First-principles data

| compound | symmetry | system | theory | remark | result |
|---|---|---|---|---|---|
| HfO6Sr2Ti | Fm-3m | - | PET-MAD-S 1.6 (machine-learned potential) | - | volume 12.9 Å³/atom |
| CrPb | P6_3/mmc | - | DFT-r2SCAN | not the ground state | magnetic moment 1.83 μB/atom |
| ZrSSe | P3m1 | - | PBE+D3(BJ) | - | volume 23.1 Å³/atom |
| KSb2 | C2/m | - | DFT-r2SCAN | - | density 4.189 g/cm3; mean nearest-neighbour distance 3.100 Å; lattice parameter a 9.595 Å; cell length b 4.160 Å; c 5.673 Å; conventional unit cell angle β 98.31 degrees |
| HTaS3 | R3m | at 2 GPa | MACE-MPA-0 (machine-learned potential) | - | volume 21.8 Å³/atom |
| Al3As2Sb | Imm2 | - | rev-vdW-DF2 | - | theoretical E_g^dir 1.202 eV |
| Nb2Se7TeW2 | Cm | biaxially strained by +1.5% in the (100) plane | DFT (LDA) | - | E_strain 5.806 meV atom⁻¹; avg. in-plane stress (+ = tension) 2.967 GPa |
| FLiNi5O5 | P4/mmm | - | PBE+U | - | volume 9.3 Å³/atom |